Within DFT-r2SCAN, an YSb/ZnO(0001̄) Schottky junction is found to have an interfacial energy of -2.29 J/m2.

W on CdTe(110) was studied in DFT-r2SCAN, where its interfacial energy equals 2.09 J/m2.

a NbGe₂/Ga₂AsSb(110) Schottky junction was studied in DFT-r2SCAN, where its interfacial energy equals 0.91 J/m2.

TiN on Si(110) was studied in DFT-r2SCAN, where its interfacial energy equals 1.94 J/m2.

Y3Si5 on Si(110), with segregated Au was studied in DFT-r2SCAN, where its interfacial energy equals 0.69 J/m2.

a CoAl/BP(110) Schottky junction was studied in DFT-r2SCAN, where its interfacial energy equals 2.13 J/m2.

a TiPt₃/6H-SiC(0001̄) Schottky junction was studied in DFT-r2SCAN, where its interfacial energy equals 0.96 J/m2.

Within DFT-r2SCAN, a VP₄/SiGe(001) Schottky junction is found to have an interfacial energy of 1.01 J/m2.

Within DFT-r2SCAN, a Zr₂Co/c-BN(001) Schottky junction is found to have an interfacial energy of 2.90 J/m2.

Pd2As on SiGe(110) was studied in DFT-r2SCAN, where its interfacial energy equals -0.05 J/m2.

Within DFT-r2SCAN, LaGa2 on Si(110) is found to have an interfacial energy of 0.71 J/m2.

Within DFT-r2SCAN, a Hf₂Ga/GaP(001) Schottky junction is found to have an interfacial energy of 0.04 J/m2.

Within DFT-r2SCAN, FeB4 on Ge(001) is found to have an interfacial energy of 1.71 J/m2.

a CoSi₂/Si(111) Schottky junction, with Te segregated at the interface was studied in DFT-r2SCAN, where its interfacial energy equals 1.00 J/m2.

Within DFT-r2SCAN, a Be/SiGe(001) Schottky junction is found to have an interfacial energy of 1.61 J/m2.

Within DFT-r2SCAN, an AuCu/AlSb(001) Schottky junction is found to have an interfacial energy of 0.36 J/m2.